Computed values

r²SCAN run on monoclinic HfO₂ (P2₁/c), nearest-neighbor Cuᵢ–Y_Hf pair, charge 0, atom: O with 1 Cu at 1.96 Å, 2 Hf at 2.11 to 2.12 Å and 1 Y at 2.32 Å, 2.0 Å from the defect finished: ground-state q_Bader(O) = -1.30 e, defect-induced change in the Bader charge on oxygen = 0.00 e